{"compound": "w-AlN", "system": "defect pair of a missing Al atom and N-site O, charge 0, spin 1, about Cs symmetry, nucleus: Al with 4 N at 1.87 to 1.89 Å, 1.87 Å from the atom with the most spin, mean of 2 alike, the lower in isotropic coupling's size of 2 such", "method": "DD-PBE0 on HSE06 geometries", "∫(ρ↑ − ρ↓) dV over the atom's Voronoi cell [electrons]": -0.001}
{"compound": "gas-phase electron–BHCl collision process yielding the BH⁺ fragment ion, a neutral Cl atom and 2 free electrons", "method": "CCSD(T)//ωB97X-D3(BJ)", "remark": "not checked against measurements", "0 K thermochemical threshold energy [eV]": 14.06}
{"compound": "gaseous Al(CH3CH(CH2)CH3)Cl2", "method": "PBE0-D3(BJ)", "μ [D]": 2.51, "orbital energy of the HOMO, ε_HOMO [eV]": -8.23, "calculated frontier orbital energy gap [eV]": 7.39, "zero-point vibrational energy (ZPVE) [kJ/mol]": 326.7, "S_m° (T = 298 K) [J/(mol K)]": 423}
{"compound": "the gas-phase dissociative ionization e⁻ + IrO2I2 → IrO2I⁺ + I + 2 e⁻", "method": "ωB97M-V//ωB97X-D3(BJ)", "remark": "not checked against measurements", "0 K thermochemical threshold energy [eV]": 10.21}
{"compound": "attack of OH⁻, accompanied by N(CH3)4⁺, that cleaves the Si–O bond of SiF3-OSi(OH)3 (a molecular model of SiO2) in water", "system": "associative route in 1 M pre-associated etchant with 3 extra explicit solvent waters", "method": "ωB97M-V/SMD//B3LYP-D4", "remark": "this method missed its lab check; the vibrations don't confirm a saddle", "electronic energy of TS4 (Si–O bond cleavage) relative to the separated reactants [kJ/mol]": -131.8}
{"compound": "AlCl3 adsorbed on bare Ge(111), with adatoms and rest atoms (2×2)", "system": "not dissociated, surface concentration 0.60E14 cm-2", "method": "rev-vdW-DF2//r2SCAN+rVV10", "remark": "the same calculation in r2SCAN+rVV10 missed its lab check", "E_ad referenced to 0.5 Al2Cl6 [eV]": -0.81}
{"compound": "clean TiN(100) surface", "system": "reaction [C4H7O]* + RuCp2 → C5H5* + [C4H7O]Ru(C5H5)* (RuCp2 = bis(cyclopentadienyl)ruthenium) at a full inhibitor layer of butanal (bound by butanal → C4H7O* + ½ H2; 5.6 per nm²), surface cell area 1.78 nm²", "method": "optB88-vdW//r2SCAN+rVV10", "remark": "not checked against measurements; from a constrained structure, not a true saddle", "TS energy relative to separated reactants [eV]": 4.97, "transition-state energy relative to the adsorbed state [eV]": 5.74}
{"compound": "T-phase (P42/nmc) Hf0.5Zr0.5O2 (001) film with 6 layers of metal ions and vacuum on both sides", "system": "indexed with a = 3.6 Å, b = 3.6 Å, c = 5.2 Å, alternating Hf/Zr planes, (1×2) surface cell, unpassivated", "method": "r2SCAN+rVV10", "remark": "not checked against measurements; it may have no barrier to the lower form; only metastable", "average bond length of 2-fold coordinated surface O [Å]": 2.02, "⟨q_Bader⟩ of surface O_2c [e]": -1.27, "average bond length of 4-fold coordinated surface O [Å]": 2.25, "⟨q_Bader⟩ of surface O_4c [e]": -1.33}
{"compound": "splitting of adsorbed CH3CHCH2 into adsorbed CH3CHCH and one hydrogen adatom on the nitrogen-terminated (10-11) plane of epsilon-phase TaN", "method": "harmonic transition-state theory on optB88-vdW//rev-vdW-DF2", "remark": "the same calculation in rev-vdW-DF2 missed its lab check on barriers", "log10 of the forward rate constant in s⁻¹ at 200 °C": 6.7, "log10 of the forward rate constant in s⁻¹ at 300 °C": 7.9, "log10 of the forward rate constant in s⁻¹ at 400 °C": 8.8, "log₁₀(k_−1/s⁻¹), reverse step, per site with θ = 1 for each reacting adsorbate, T = 300 °C": 2.8, "log10 of the fraction of gas-phase collisions with the surface that lead to reaction at 300 °C": 0.0}
{"compound": "Ir", "space_group": "Fm-3m", "system": "I at a vacancy trap site, I in 12-fold Ir coordination", "method": "PBEsol on rescaled r2SCAN geometries", "remark": "not checked against measurements; the small cell strains the interstitial, raising its energy", "interstitial I–vacancy binding energy without zero-point correction (positive = attractive) [eV]": 10.29, "E_b(I–vacancy) for interstitial I (positive = bound, incl. r²SCAN ZPE) [eV]": 10.32}
{"compound": "interstitial O in amorphous In-Ga oxide (In:Ga = 3:1)", "system": "at a site where it rests at charge 0 as a peroxide ion, with O bonded to Ga at 2.04 Å, In at 2.14 Å, and O bonded to In at 2.16 Å, In at 2.32 Å, In at 2.40 Å, Fermi level at the conduction band minimum, against ½O2", "method": "HSE06 (relaxed in HSE06)", "remark": "a learned potential made the glass; not checked against measurements, and a related check on crystals missed; one site in one model", "energy required to form the defect in charge state 0 [eV]": 0.95, "energy required to form the defect in charge state -1 [eV]": 1.00, "energy required to form the defect in charge state -2 [eV]": -0.04}
{"compound": "reactant complex of the gas-phase reaction Al(CH3CH(CH3)O)(CH3)2 + Si(CH3)(OSiH3)3 → Al(CH3)3 + Si(OSiH3)3(OCH(CH3)2)", "system": "singlet; second reactant: a molecular model of a methyl; surface modeled: a low-k organosilicate", "method": "r2SCAN-D4//ωB97X-D3(BJ)", "remark": "not checked against measurements", "enthalpy relative to the separated reactants at 298 K [kJ/mol]": -88.0}